## rutile TiO2, Mg_{Ti} center, charge -1, spin 1/2, about Cs symmetry, nucleus: Ti with 6 O at 1.85 to 2.10 Å, 2.1 Å from the atom with the most spin
DD-PBE0 on HSE06 geometries results
remark: this charge is never the stable one
isotropic ⁴⁷Ti hyperfine coupling a: 2.73 MHz
axial ⁴⁷Ti hyperfine coupling b (A∥ = a + 2b): -0.20 MHz
quadrupole coupling eQVzz/h of ⁴⁷Ti: -11.6 MHz
net spin on the atom (in its Voronoi cell): -0.024 electrons

## Si, Ti_{i} center, charge +1, spin 3/2, about Td symmetry, nucleus: Ti with 10 Si at 2.47 to 2.77 Å, part of the defect and with the most spin
r²SCAN on HSE06 geometries results
remark: transition-metal guests' couplings missed their lab check; much of the isotropic part may be the PAW potential's error; the orbital term is left out, and may be large; in a test radical the isotropic part was over 25% off the all-electron value
isotropic ⁴⁷Ti hyperfine coupling a: -2.27 MHz

## tetragonal SrTiO3, Cu_{Ti} center, charge -2, spin 1/2, about C1 symmetry, nucleus: Ti with 6 O at 1.80 to 2.06 Å, 3.86 Å from the atom with the most spin
HSE06 results
remark: hardly checked against measurements for such a metal; some of the distortion may be the host's own
isotropic ⁴⁷Ti hyperfine coupling a: -2.99 MHz
axial ⁴⁷Ti hyperfine coupling b (A∥ = a + 2b): -0.34 MHz

## β-Si3N4, Ti_{Si}-V_{N}, charge -3, spin 1, on the N site with 3 Si at a mean 1.74 Å, about Cs symmetry, nucleus: Ti with 3 N at 2.02 to 2.11 Å and 2 Si at 2.48 Å, part of the defect and with the most spin
HSE06 results
remark: transition-metal guests' couplings missed their lab check; the ground state is unsure; much of the isotropic part may be the PAW potential's error; the orbital term is left out, and may be large
isotropic ⁴⁷Ti hyperfine coupling a: 15.0 MHz